First-principles data

Within PET-MAD corrected by r²SCAN, by classical dynamics, PbCdF4 (space group P2/c, No. 13) (element: F, temperature: 800, vacancies: 0) is found to have a log₁₀ D*_F (800 K, perfect crystal, MD with DFT-corrected potential, value or upper limit) of -5.03 cm²/s, a logarithm of the fluorine ion conductivity (or its upper limit) in the pristine crystal at 800 K of 0.19 log₁₀ of S/cm and an activation energy for F diffusion in the perfect crystal from MD with a DFT-corrected potential of 0.28 eV.
Sm2Al2O5(OH) (space group Cm, No. 8) (no spin) was studied in DFT (r2SCAN), where its calculated density equals 6.93 g cm⁻³ and its DOS at the Fermi level equals 0.095 per eV per atom.
Within DFT (r2SCAN), RhZnGe (space group Pnma, No. 62) is found to have a calculated density of 9.03 g cm⁻³, a cohesive energy (E_coh) of 3.99 eV atom⁻¹ and a DOS at the Fermi level of 0.206 per eV per atom.
the CH4 adsorbate at the sodium center in the (001) surface of LiF strained by +2% was studied in VASP (PBE-D3), where its E_binding equals 0.0948 eV.